- fluorine–oxygen-vacancy complex in the vicinity of the Si(001)–HfO2 interface, 2.7 Å into the amorphous HfO2 from interface 1, the upper (001) face of Si against HfO2: DFT (r2SCAN) (remark: one site in one model; a nearby site is lower; a lower state of another sort isn't counted; a lower structure may be missing; not checked against measurements) energy change on passivation, with atoms exchanged with F2 molecules and the Fermi level at the centre of the silicon band gap (negative if energy is released) -5.27 eV, energy change on passivation by HF, giving off 1/2 H2, with the Fermi level at the centre of the silicon band gap (negative if energy is released) -2.45 eV
- an O vacancy with added 2 F near the interface of amorphous La2O3 on amorphous SiO2, 0.5 Å into the amorphous La2O3 from interface 1: hybrid DFT (HSE06) (remark: one site in one model; not checked against measurements) passivation energy with respect to molecular F2 for EF at midgap of amorphous La2O3 (exothermic < 0) -10.01 eV, passivation reaction energy (negative if exothermic) from 2 HF, releasing H2, Fermi level at mid-gap of amorphous La2O3 -4.20 eV
- O vacancy plus F close to the interface between amorphous Al2O3 and a WSe2 monolayer, 1.7 Å into the amorphous Al2O3 from interface 1: HISS (remark: one site in one model; not checked against measurements) passivation reaction energy (negative if exothermic) exchanging atoms with F2 molecules at a Fermi level at mid-gap of monolayer WSe2 -5.50 eV, passivation reaction energy (negative if exothermic) from HF, releasing 1/2 H2 (Fermi level at mid-gap of monolayer WSe2) -2.46 eV
- C on O's site with added F near the interface of amorphous HfO2 on amorphous In2O3, 2.3 Å into the amorphous In2O3 from interface 1: hybrid DFT (HSE06) (remark: one site in one model; includes a wider rearrangement of the stack; a lower state of another sort isn't counted; an unsure charge correction; not checked against measurements) passivation energy with respect to molecular F2 for EF at midgap of amorphous In2O3 (exothermic < 0) -2.04 eV, passivation energy relative to HF less 1/2 H2, EF at midgap of amorphous In2O3 (negative if exothermic) 0.86 eV